DFT results

r2SCAN+rVV10 gives a Zr₅Al₃C(101̄1) (P6₃/mcm)/Au(110) (Fm3̄m) junction, coincidence cell 2 a minimum distance across the interface d_min of 2.24 Å.

r2SCAN+rVV10 predicts that a PtAl(111) (P2₁3)/Rb₂PbCl₆(111) (Fm3̄m) junction has a minimum distance across the interface d_min of 2.29 Å and a potential step due to the interface dipole of -0.484 eV.

r2SCAN+rVV10 predicts that a W(100) (Im3̄m)/BaGeF₆(101̄0) (R3̄m) junction has a minimum distance across the interface d_min of 2.15 Å and a potential step due to the interface dipole of 0.743 eV.

r2SCAN+rVV10 predicts that Cm AlGa3N4(010) [wurtzite (11-20)] on R-3c NdAlO3(01-12) has a minimum distance across the interface d_min of 1.78 Å.

r2SCAN+rVV10 predicts that a Cu(111) (Fm3̄m)/MgPSe₃(0001) (R3̄) junction has a minimum distance across the interface d_min of 2.32 Å and a potential step due to the interface dipole of 0.0166 eV.

r2SCAN+rVV10 gives a NiAl(110) (Pm3̄m)/TiO₂(100) (P4₂/mnm) junction a minimum distance across the interface d_min of 1.81 Å and a potential step due to the interface dipole of -0.522 eV.

r2SCAN+rVV10 predicts that an Al(111) (Fm3̄m)/LaCuO₂(011̄2) (R3̄m) junction has a minimum distance across the interface d_min of 1.79 Å and a potential step due to the interface dipole of 1.48 eV.

r2SCAN+rVV10 gives Fm-3m RbI(100) on Pnma Sr3GeO(010), fit 3 a minimum distance across the interface d_min of 2.65 Å and a potential step due to the interface dipole of -0.630 eV.

r2SCAN+rVV10 gives a TiAlN₂(001) (P4/mmm) [rock salt (100)]/AgAlSe₂(103) (I4̄2d) junction a minimum distance across the interface d_min of 2.45 Å and a potential step due to the interface dipole of -3.27 eV.

r2SCAN+rVV10 predicts that a NbP(101) (I4₁md)/YCuO₂(101̄0) (P6₃/mmc) junction has a minimum distance across the interface d_min of 1.74 Å and a potential step due to the interface dipole of 0.896 eV.

r2SCAN+rVV10 predicts that a LaSe(100) (Fm3̄m)/LaOS(201) (Cmce) junction has a minimum distance across the interface d_min of 2.26 Å and a potential step due to the interface dipole of -0.209 eV.

r2SCAN+rVV10 predicts that Fm-3m Ni(100) on F-43m AlP(100) has a minimum distance across the interface d_min of 2.15 Å and a potential step due to the interface dipole of -1.34 eV.

r2SCAN+rVV10 gives Pm-3m MgPd(100) on R-3c Al2O3(01-12) a minimum distance across the interface d_min of 2.22 Å and a potential step due to the interface dipole of 0.628 eV.

r2SCAN+rVV10 predicts that Im-3m Li(110) on P-6m2 ZrTe(10-11), fit 3 has a minimum distance across the interface d_min of 2.67 Å and a contact potential difference Φ(film) − Φ(substrate) of -0.0134 eV.

r2SCAN+rVV10 predicts that an ErMg(100) (Pm3̄m)/Sr₂TiO₄(001) (I4/mmm) junction has a minimum distance across the interface d_min of 2.11 Å and a potential step due to the interface dipole of 1.84 eV.

r2SCAN+rVV10 gives a TaAs₂(100) (C2/m)/SrTiO₃(110) (Pm3̄m) junction a minimum distance across the interface d_min of 1.89 Å and a potential step due to the interface dipole of 0.984 eV.

r2SCAN+rVV10 gives a Ti₃AlN(111) (Pm3̄m)/MgPdF₆(0001) (R3̄) junction a minimum distance across the interface d_min of 1.90 Å and a potential step due to the interface dipole of -3.88 eV.

r2SCAN+rVV10 gives a ScAl₃(100) (Pm3̄m)/TlSbTe₂(101̄4) (R3̄m) junction a minimum distance across the interface d_min of 2.56 Å and a potential step due to the interface dipole of -0.313 eV.

r2SCAN+rVV10 gives a TiAl₃(001) (I4/mmm)/BaAu₂P₄(001) (Fddd) junction a minimum distance across the interface d_min of 2.44 Å.

r2SCAN+rVV10 gives a ZrIr₃(111) (Pm3̄m)/GaAsO₄(0001) (P3₁21) junction a minimum distance across the interface d_min of 2.06 Å and a potential step due to the interface dipole of -0.0203 eV.

r2SCAN+rVV10 gives a BaMoO₃(100) (Pm3̄m)/Ga₂AsP(001) (P4̄m2) [zincblende (100)] junction, coincidence cell 4 a minimum distance across the interface d_min of 1.92 Å and a potential step due to the interface dipole of -0.810 eV.

r2SCAN+rVV10 predicts that a Nb(110) (Im3̄m)/CaCO₃(0001) (R3̄c) junction has a minimum distance across the interface d_min of 2.10 Å and a potential step due to the interface dipole of 3.18 eV.

r2SCAN+rVV10 gives a Ti₅Te₄(100) (I4/m)/RuTe₂(110) (Pa3̄) junction a minimum distance across the interface d_min of 2.16 Å and a potential step due to the interface dipole of -0.859 eV.

r2SCAN+rVV10 gives a Ta₂C(0001) (P3̄m1)/LiF(100) (Fm3̄m) junction, coincidence cell 2 a minimum distance across the interface d_min of 2.42 Å and a potential step due to the interface dipole of 2.66 eV.